Calculated properties

Lu3TlC (space group Pm-3m) was studied in HSE06+SOC, where its ni(300 K) equals 4.5e+19 cm^-3, its ni(600 K) equals 7.3e+19 cm^-3 and its ni(900 K) equals 1.2e+20 cm^-3.

Ag3LaSe3 (space group R-3) was studied in r²SCAN+SOC, where its ni(900 K) equals 1.3e+16 cm^-3.

Within HSE06+SOC, SnRhNb half-Heusler is found to have a ni(900 K) of 6.9e+16 cm^-3.

Within HSE06+SOC, HfCu2Ba2Se5 (space group C2/m) is found to have a ni(600 K) of 5.7e+16 cm^-3 and a ni(900 K) of 1.2e+18 cm^-3.

Ga4GeSb2Te (space group I-42m) was studied in r²SCAN+SOC (remark: The undoped crystal's own electrons and holes change the coefficient by 10 μV/K or more up to 10¹⁸ per cm³ at 600 K and up to 10¹⁹ at 900 K, and the second set's often at heavier doping and lower temperature too. Those values, of which some even have their sign reversed, hang on the gap, and on giving electrons and holes the same relaxation time. r2SCAN usually makes a gap too narrow. HSE06 gives these bands a gap of 0.74 eV), where its ni(300 K) equals 1.7e+15 cm^-3, its ni(600 K) equals 3e+17 cm^-3 and its ni(900 K) equals 2.4e+18 cm^-3.

Within r²SCAN+SOC, ordered Mg0.2Cd0.8Te (space group R3m) is found to have a ni(600 K) of 1.3e+14 cm^-3 and a ni(900 K) of 1.2e+16 cm^-3.

Within r²SCAN+SOC, Tl2Ba (space group P6_3/mmc) (remark: The undoped crystal's own electrons and holes change the coefficient by 10 μV/K or more up to 10²⁰ per cm³ at 300 K, up to 10²⁰ at 600 K and up to 10²¹ at 900 K, and the second set's often at heavier doping and lower temperature too. Those values, of which some even have their sign reversed, hang on the overlap, and on giving electrons and holes the same relaxation time. r2SCAN can close a real gap. HSE06 gives these bands no gap) is found to have a ni(300 K) of 1e+20 cm^-3, a ni(600 K) of 1.7e+20 cm^-3 and a ni(900 K) of 2.7e+20 cm^-3.

Cu3PO4 (space group I-42m) was studied in r²SCAN+SOC (remark: The undoped crystal's own electrons and holes change the coefficient by 10 μV/K or more up to 10²¹ per cm³ at 300 K, up to 10²¹ at 600 K and up to 10²¹ at 900 K, and the second set's often at heavier doping and lower temperature too. Those values, of which some even have their sign reversed, hang on the overlap, and on giving electrons and holes the same relaxation time. r2SCAN can close a real gap. HSE06 gives these bands a gap of 1.26 eV), where its ni(300 K) equals 2.3e+20 cm^-3, its ni(600 K) equals 3.4e+20 cm^-3 and its ni(900 K) equals 4.7e+20 cm^-3.

Ca5Al2P6 (space group Pbam) was studied in r²SCAN+SOC (remark: The undoped crystal's own electrons and holes change the coefficient by 10 μV/K or more up to 10¹⁹ per cm³ at 900 K, and the second set's often at heavier doping and lower temperature too. Those values hang on the gap, and on giving electrons and holes the same relaxation time. r2SCAN usually makes a gap too narrow. HSE06 gives these bands a gap of 1.19 eV), where its ni(600 K) equals 5.2e+16 cm^-3 and its ni(900 K) equals 1.2e+18 cm^-3.

Within r²SCAN+SOC, AlZr3C2 MAX phase (remark: The undoped crystal's own electrons and holes change the coefficient by 10 μV/K or more up to 10²¹ per cm³ at 300 K, up to 10²¹ at 600 K and up to 10²¹ at 900 K, and the second set's often at heavier doping and lower temperature too. Those values hang on the overlap, and on giving electrons and holes the same relaxation time. r2SCAN can close a real gap. HSE06 gives these bands no gap) is found to have a ni(300 K) of 6.3e+21 cm^-3, a ni(600 K) of 6.3e+21 cm^-3 and a ni(900 K) of 6.3e+21 cm^-3.

ordered Hg0.5Cd0.5Te (space group P3m1) was studied in r²SCAN+SOC (remark: The undoped crystal's own electrons and holes change the coefficient by 10 μV/K or more up to 10¹⁹ per cm³ at 300 K, up to 10¹⁹ at 600 K and up to 10²⁰ at 900 K, and the second set's often at heavier doping and lower temperature too. Those values, of which some even have their sign reversed, hang on the gap, and on giving electrons and holes the same relaxation time. r2SCAN usually makes a gap too narrow. HSE06 gives these bands a gap of 0.34 eV), where its ni(300 K) equals 3.1e+17 cm^-3, its ni(600 K) equals 1.8e+18 cm^-3 and its ni(900 K) equals 5e+18 cm^-3.

Within r²SCAN+SOC, Ca3Al2Si2 (space group Immm) (remark: The undoped crystal's own electrons and holes change the coefficient by 10 μV/K or more up to 10²¹ per cm³ at 300 K, up to 10²¹ at 600 K and up to 10²¹ at 900 K, and the second set's often at heavier doping and lower temperature too. Those values, of which some even have their sign reversed, hang on the overlap, and on giving electrons and holes the same relaxation time. r2SCAN can close a real gap. HSE06 gives these bands no gap) is found to have a ni(300 K) of 3e+21 cm^-3, a ni(600 K) of 3e+21 cm^-3 and a ni(900 K) of 3e+21 cm^-3.

Within HSE06+SOC, SbTeI (space group C2/m) is found to have a ni(600 K) of 2.6e+15 cm^-3 and a ni(900 K) of 1.5e+17 cm^-3.

ordered InSe0.25S0.75 (space group Pmn2_1) was studied in r²SCAN+SOC (remark: The undoped crystal's own electrons and holes change the coefficient by 10 μV/K or more up to 10¹⁸ per cm³ at 900 K, and the second set's often at heavier doping and lower temperature too. Those values hang on the gap, and on giving electrons and holes the same relaxation time. r2SCAN usually makes a gap too narrow. HSE06 gives these bands a gap of 1.48 eV), where its ni(600 K) equals 2.2e+15 cm^-3 and its ni(900 K) equals 1.6e+17 cm^-3.

Within HSE06+SOC, ScAlCO (space group R-3m) is found to have a ni(600 K) of 1.5e+15 cm^-3 and a ni(900 K) of 1.2e+17 cm^-3.

Within r²SCAN+SOC, B1 ScSb (remark: The undoped crystal's own electrons and holes change the coefficient by 10 μV/K or more up to 10²¹ per cm³ at 300 K, up to 10²¹ at 600 K and up to 10²¹ at 900 K, and the second set's often at heavier doping and lower temperature too. Those values, of which some even have their sign reversed, hang on the overlap, and on giving electrons and holes the same relaxation time. r2SCAN can close a real gap. HSE06 gives these bands no gap) is found to have a ni(300 K) of 7.6e+20 cm^-3, a ni(600 K) of 7.8e+20 cm^-3 and a ni(900 K) of 8.2e+20 cm^-3.